Computed values

Task: estimate the DFT (PBEsol) result for Br3 Cl1 H3 I2 Li3 [Cm] (-0.5% equibiaxial strain in (001)) (remark: without LO-TO splitting).
Answer: highest zone-center phonon 2385 cm⁻¹

Task: estimate the r2SCAN meta-GGA result for C2 Si1 Ti1 [P3m1] (uniaxial strain ∥ [0001]: -3%).
Answer: energy relative to the unstrained cell 5.212 meV/atom and uniaxial stress, positive in tension -4.485 GPa

Q: What does MS1 give for Al2S2Te [I41md]?
A: The electron effective mass is 0.55 electron masses.

Task: estimate the DFT (PBEsol) result for Cs1 Mg2 P2 Rb1 [P4mm].
Answer: static dielectric constant 12

Task: estimate the SevenNet-l3i5 (machine-learned potential) result for Ge2 Mo1 Ni2 Pd1 [P4mm] (uniaxially strained by -1.5% along [001], zero transverse strain) (remark: without LO-TO splitting).
Answer: highest zone-center phonon 290 cm⁻¹

Task: estimate the r2SCAN meta-GGA result for Sr2Au3Ge [R-3m].
Answer: volume 23 Å³ per atom

Task: estimate the DFT (PBEsol) result for Ag2 Ge1 S2 Te1 [Cmc2$_1$] (shear strain of +3% between the [010] and [001] directions).
Answer: calculated band gap 0.3 eV

Q: What does PBEsol+DMFT give for Co1 Li2 S4 Sn1 [I$\bar{4}$2m]?
A: The largest lasting moment of a d shell in the paramagnet is 2.807 μB and the largest instantaneous moment of a d shell is 2.853 μB.

Task: estimate the BEEF-vdW result for Al8 Hf1 Sc3 [P3m1].
Answer: volume 18 Å³ per atom

Q: What does PET-MAD-S 1.6 (machine-learned potential) give for Be2 Li3 Na1 S3 Te1 [Cm]?
A: The highest zone-centre vibration of the computed cell is 609.2 cm⁻¹.

Q: What does r2SCAN meta-GGA give for Rb1 S2 Y1 [P$\bar{3}$m1]?
A: The lowest optical phonon at the zone centre (negative if imaginary) is 61.95 cm⁻¹, the mean lattice thermal conductivity at 300 K is 4.260 W/(m K), the lattice thermal conductivity across the c axis at 300 K is 5.049 W/(m K), the lattice thermal conductivity along the c axis at 300 K is 2.682 W/(m K) and the mean lattice thermal conductivity at 300 K with a single isotope of each element is 4.297 W/(m K).

Task: estimate the PBEsol+D4 result for CsIBr2 [R-3m].
Answer: hole mass (harmonic mean over directions) 1.142 m_e, shear modulus (Hill average) 6.72 GPa, Young's modulus (Hill average) 17.20 GPa, elastic constant C11 24.01 GPa and elastic constant C12 9.27 GPa

Task: estimate the r2SCAN meta-GGA result for Ru1 Ta2 W4 [R$\bar{3}$m].
Answer: density of states within about 0.2 eV of the Fermi level 0.514 states/eV per atom

Task: estimate the r2SCAN meta-GGA result for F6 Li1 Sr1 Zn1 [P312] (+0.75% equibiaxial strain in (0001)).
Answer: strain normal to the (0001) plane -0.784 %

Task: estimate the DFT (PBEsol) result for As1 Cs1 Li1 Na1 [R3m] (remark: without LO-TO splitting).
Answer: highest zone-center phonon 311 cm⁻¹

Task: estimate the r2SCAN meta-GGA result for C3 Si2 [I$\bar{4}$m2].
Answer: volume 9 Å³ per atom